DFT results

Calculations on Mg$_2$SrN$_2$ (001) (Pnma) with RPBE yield a ΔE_H (RPBE) of -1.08 eV. Calculations on Zn$_3$Ru (111) (Pm-3m) with RPBE yield a ΔE_H (RPBE) of -0.44 eV, a ΔE_S (RPBE) of -0.92 eV and a DFT-RPBE ΔΔE_ads(H − S) of 0.48 eV. With RPBE, we obtain for NiCu$_2$Ge (201) (Pmmn) (remark: relaxed again to a volume 9% larger than its try's) a ΔE_H (RPBE) of -0.32 eV. Calculations on In$_2$NiMg (010) (Cmcm) with RPBE yield a ΔE_H (RPBE) of 0.22 eV, a ΔE_S (RPBE) of -1.55 eV and a DFT-RPBE ΔΔE_ads(H − S) of 1.77 eV. With RPBE, we obtain for AlBe$_2$Ir (Fm-3m) a ΔE_H (RPBE) of -0.11 eV. With RPBE, we obtain for PbCuPd$_5$Mn$_3$ (001) (C2/m) (slab: large) a ΔE_H (RPBE) of -0.05 eV, a ΔE_S (RPBE) of -0.47 eV and a DFT-RPBE ΔΔE_ads(H − S) of 0.42 eV. With RPBE, we obtain for Pb$_6$YLa (111) (Fm-3m) (slab: large) a ΔE_H (RPBE) of 0.29 eV, a DFT-RPBE CO adsorption energy of -0.75 eV and a RPBE adsorption energy difference ΔE_H − ΔE_CO of 1.04 eV. With RPBE, we obtain for NiCo$_{28}$ (100) (I-43m) a ΔE_H (RPBE) of -0.41 eV.